DFT results

Calculations on 2H-MoS2 [P63/mmc] (at 2 GPa) with LDA yield a calculated E$_{g}$ (direct) of 1.658 eV.

With PBEsol, we obtain for BaNi$_{3}$ [R$\bar{3}$m] ((0001) in-plane biaxial strain of -1.5%) a density of states within about 0.2 eV of the Fermi energy of 0.878 states/eV per atom, a mean Fermi speed of 2.844 10⁵ m/s, a ΔE vs. the undeformed cell of 7.079 meV atom⁻¹ and an average of the two in-plane principal stresses (tension taken as positive) of -4.096 GPa.

With HSE06, we obtain for Pb$_{5}$S$_{2}$SeTe$_{2}$ [I4mm] a calculated E$_{g}$ (direct) of 1.032 eV.

Calculations on AlSF [P2$_{1}$/m] with r²SCAN+D3(BJ) yield a first-shell ⟨d⟩ at the F site of 1.655 angstrom.

Calculations on TiMnAs [P$\bar{6}$2m] (120-degree spin ordering) with PBEsol (remark: doubtful: the average over energy may be far from the value at the Fermi level itself, and can even change the other way) yield a density of states within about 0.2 eV of the Fermi energy of 0.598 states/eV per atom.

With AM05, we obtain for ZnIn$_{2}$ [Fm$\bar{3}$m] (remark: doubtful) a mean Fermi speed of 13.64 10⁵ m/s.

With SevenNet-l3i5 (machine-learned potential), we obtain for SrZrSb [I4/mmm] a formation energy of -0.66 eV atom⁻¹.

Calculations on SrBiO3 [P21/c] (+2.25% shear strain between [100] and [010]) with r²SCAN+D3(BJ) yield a calculated E$_{g}$ (direct) of 1.575 eV.

Calculations on Cd$_{5}$Hg$_{3}$S$_{8}$ [P3m1] (P3m1 configuration, 25% heteroatomic pairs) with r2SCAN yield an average volume per atom of 25.7 Å3/atom.

Calculations on In$_{2}$SnF$_{6}$ [C2/m] with PBEsol yield an average volume per atom of 18.1 Å3/atom.

With r²SCAN+D3(BJ), we obtain for C$_{20}$H$_{8}$O$_{2}$ [P2$_{1}$/c] a formation energy of -0.01 eV atom⁻¹.

With HSE06, we obtain for SnBiTe$_{3}$ [P2$_{1}$/m] a density of states within about 0.2 eV of the Fermi energy of 0.320 states/eV per atom.